Calculated properties

At the HSE06 hybrid DFT level, the boron–hafnium complex (BAl–HfAl) in AlN (aluminium nitride) (charge 0, spin 1/2, about C1 symmetry, nucleus: Al with 4 N at 1.88 to 1.95 Å, 2.87 Å from the atom with the most spin) (remark: the isotropic part lacks core polarization) shows a principal ²⁷Al hyperfine coupling of smallest magnitude of -1.04 MHz, an intermediate-magnitude principal component of A(²⁷Al) of -1.57 MHz and a largest-magnitude principal value of the ²⁷Al hyperfine tensor of 15.0 MHz.